First-principles data

Q: What does HISS give for a pair made of a Ba-on-Hf substitution and a Ta-on-Hf substitution (BaHf–TaHf) in m-hafnium dioxide (net spin 0 μB at charge +1 and 1 μB at charge 0) (remark: a lower electronic state was found; one charge is never the lowest (negative U); the carrier changes its orbital on the way; such barriers missed their lab check, and real ones can be far lower)?
A: The Marcus electron-capture barrier, q = +1 is 0.06 eV.

Task: estimate the HSE result for a Zn-on-Y substitution (ZnY) in cubic yttrium(III) oxide (Ia-3) (on the Y site with 6 O neighbours at a mean 2.28 Å, net spin 3 μB at charge +2 and 2 μB at charge +1, in a metastable form at charge +1) (remark: the same atoms are lower as another defect; the spin is unsure; the carrier changes its orbital on the way; the host also self-traps holes; from an extrapolated curve; such barriers missed their lab check, and real ones can be far lower).
Answer: non-radiative hole-capture barrier by Marcus theory, starting from charge state +1 0.09 eV

Q: What does HSE give for a pair made of a Be-on-Si substitution and a Mg-on-Si substitution (BeSi–MgSi) in 4H-carborundum (on the hexagonal site of Si and the hexagonal site of Si, net spin 1 μB at charge -1 and 0 μB at charge -2, in a metastable form at charge -2) (remark: the spin is unsure; such barriers missed their lab check, and real ones can be far lower)?
A: The Marcus electron-capture barrier, q = -1 is 1.76 eV and the non-radiative hole-capture barrier by Marcus theory, starting from charge state -2 is 0.37 eV.

Task: estimate the DD-r²SCAN result for a pair made of a Zr-on-Si substitution and a Si monovacancy (ZrSi–VSi) in α-quartz silicon dioxide (P3<sub>2</sub>21) (net spin 1 μB at charge +1 and 0 μB at charge 0) (remark: such barriers missed their lab check, and real ones can be far lower).
Answer: non-radiative hole-capture barrier by Marcus theory, starting from charge state 0 0.08 eV

Task: estimate the r²SCAN result for a pair made of a Fe-on-Ga substitution and a Ga monovacancy (FeGa–VGa) in wurtzite gallium(III) nitride (net spin 2 μB at charge 0 and 3 μB at charge -1) (remark: the spin is unsure; may be a broken-symmetry spin state; such barriers missed their lab check, and real ones can be far lower).
Answer: Marcus electron-capture barrier, q = 0 0.77 eV, hole capture barrier E<sub>b</sub> (classical, CCD, initial charge state q = -1) 0.33 eV and non-radiative hole-capture barrier by Marcus theory, starting from charge state -1 0.27 eV

Q: What does DD-r²SCAN give for a pair made of Se at a substitutional site and Te at a substitutional site (SeSi–TeSi) in diamond cubic elemental silicon (Fd-3m) (net spin 1 μB at charge +1 and 0 μB at charge 0) (remark: depends on the cell's size; such barriers missed their lab check, and real ones can be far lower)?
A: The Marcus electron-capture barrier, q = +1 is 0.30 eV.

Q: What does DD-r²SCAN give for N on O's site in anatase TiO2 (I41/amd) (net spin 1 μB at charge +4 and 2 μB at charge +3, in a metastable form at charge +4) (remark: it has rearranged away from the named sites; one charge is never the lowest (negative U); one vibration describes it poorly; the host also self-traps holes; from an extrapolated curve; such barriers missed their lab check, and real ones can be far lower)?
A: The non-radiative hole-capture barrier by Marcus theory, starting from charge state +3 is 0.04 eV.

Task: estimate the r²SCAN result for a C-on-O substitution (CO) in monoclinic zirconium oxide (on the O site with 3 Zr neighbours at a mean 2.09 Å, net spin 1 μB at charge +5 and 0 μB at charge +4, in a metastable form at charge +5) (remark: it has rearranged away from the named sites; one charge is never the lowest (negative U); from an extrapolated curve; such barriers missed their lab check, and real ones can be far lower).
Answer: Marcus electron-capture barrier, q = +5 0.45 eV

Q: What does HSE give for a Nb-on-Mg substitution (NbMg) in rock-salt magnesia (net spin 0 μB at charge +3 and 1 μB at charge +2) (remark: the carrier changes its orbital on the way; such barriers missed their lab check, and real ones can be far lower)?
A: The Marcus electron-capture barrier, q = +3 is 1.36 eV, the hole capture barrier E<sub>b</sub> (classical, CCD, initial charge state q = +2) is 0.42 eV and the non-radiative hole-capture barrier by Marcus theory, starting from charge state +2 is 0.38 eV.

Q: What does DD-r²SCAN give for a Fe-on-La substitution (FeLa) in A-lanthanum(III) oxide (net spin 4 μB at charge -1 and 3 μB at charge -2) (remark: it has rearranged away from the named sites; a real capture probably passes through an excited state; one vibration describes it poorly; the host also self-traps holes; from an extrapolated curve; such barriers missed their lab check, and real ones can be far lower)?
A: The non-radiative hole-capture barrier by Marcus theory, starting from charge state -2 is 1.72 eV.

Q: What does HSE give for a Sr-on-Hf substitution (SrHf) in ordered Hf<sub>0.5</sub>Zr<sub>0.5</sub>O<sub>2</sub> (Pc) (net spin 1 μB at charge +1 and 0 μB at charge 0) (remark: the same atoms are lower as another defect; from an extrapolated curve; such barriers missed their lab check, and real ones can be far lower)?
A: The Marcus electron-capture barrier, q = +1 is 2.44 eV.

Task: estimate the HSE result for a P monovacancy (VP) in 3C-gallium(III) phosphide (net spin 1 μB at charge +2 and 0 μB at charge +1) (remark: one charge is never the lowest (negative U); from an extrapolated curve; such barriers missed their lab check, and real ones can be far lower).
Answer: non-radiative hole-capture barrier by Marcus theory, starting from charge state +1 0.12 eV

Q: What does DD-r²SCAN give for a Se-on-O substitution (SeO) in bixbyite indium sesquioxide (net spin 0 μB at charge +6 and 1 μB at charge +5) (remark: it has rearranged away from the named sites; one charge is never the lowest (negative U); an unsure charge correction; one vibration describes it poorly; the host also self-traps holes; from an extrapolated curve; such barriers missed their lab check, and real ones can be far lower)?
A: The non-radiative hole-capture barrier by Marcus theory, starting from charge state +5 is 0.10 eV.

Task: estimate the DD-r²SCAN result for O at a substitutional site (OC) in cubic diamond (carbon) (net spin 1 μB at charge +1 and 0 μB at charge 0) (remark: the spin is unsure; may be a broken-symmetry spin state; other motions may carry the capture; the carrier changes its orbital on the way; such barriers missed their lab check, and real ones can be far lower).
Answer: non-radiative hole-capture barrier by Marcus theory, starting from charge state 0 0.31 eV